1. (101) La2Cu2Ga surface in P4/mbm, 7.0 Å thick film: optB86b-vdW work function 3.08 eV